r²SCAN predicts that La<sub>5</sub>Zn<sub>4</sub>Al (P4/mmm) has a lattice constant a of 3.749 Å, a lattice parameter c of 19.02 Å, a D<sub>calc</sub> of 6.108 g/cm^3, an average nearest-neighbor distance ⟨d<sub>NN</sub>⟩ of 3.258 Å and a separation of the closest pair of atoms of 3.249 Å.
rev-vdW-DF2 predicts that Cd substituting for Au in K3NaAu2Sb2 (Pm) (1 in 8) (remark: doubtful: it includes the strain energy of another functional's geometry) has a substitutional energy of 0.68 eV.
GGA-PBEsol gives Se substituting for N in Nb5C4N (R-3m) (1 in 4) (remark: doubtful: two programs disagree under PBEsol) a substitutional energy of 3.23 eV.
r²SCAN gives FeCo<sub>14</sub>Ge (P4/mmm) a DOS within ~0.4 eV of E<sub>F</sub> of 0.762 states/eV per atom, a spin polarization near E<sub>F</sub> of -63.68 % and a largest on-site spin moment of 2.963 Bohr magnetons.
HSE predicts that Sb-site Pb (next to 2 Y and 4 Zr) in Y<sub>2</sub>ZrSb<sub>3</sub> (I4/mmm) (1 in 15) has a substitutional energy of 0.93 eV.
GGA-PBEsol predicts that neutral interstitial K in K<sub>2</sub>NiBr<sub>5</sub> (I4mm) (32-atom cell) has a maximum atomic displacement in the host lattice of 3.180 Å.
PBEsol+D3 gives K<sub>2</sub>Cd<sub>2</sub>F<sub>2</sub>BrCl<sub>3</sub> (Pm) (remark: doubtful) a directionally averaged hole effective mass (harmonic mean) of 1.367 m_0.
GGA-PBEsol gives AgNbSeS<sub>2</sub> (Cmc2<sub>1</sub>) a DOS within ~0.4 eV of E<sub>F</sub> of 0.153 states/eV per atom and an alloy formation enthalpy from the Cmcm parent compounds AgNbSe<sub>3</sub> and AgNbS<sub>3</sub> of -2.279 meV per atom.
PET-OMat-S (machine-learned potential) predicts that a neutral Ag-on-As antisite (next to 4 Ag and 4 Ce) in CeAgAs2 (P4/nmm) (32-atom cell, from the pure elements) has a defect formation enthalpy ΔH<sub>f</sub> of 2.24 eV.
mBEEF predicts that a neutral Co-site vacancy in inverse Heusler Fe<sub>2</sub>CoSi (F-43m) (32-atom cell) has a DOS within ~0.4 eV of E<sub>F</sub> of 0.540 states/eV per atom, a spin polarization near E<sub>F</sub> of 7.84 %, a total magnetic moment per cell of 38.59 Bohr magnetons and a largest on-site spin moment of 2.763 Bohr magnetons.
PET-OMat-S (machine-learned potential) gives the Ta<sub>5</sub>Nb<sub>4</sub>Pt (101) surface (P4/mmm) (9.6 Å film) a surface energy per unit area of 2.42 J/m2.
r²SCAN gives the PdCu<sub>3</sub> (100) surface (I4/mmm) (7.4 Å film) a work function of 4.67 eV.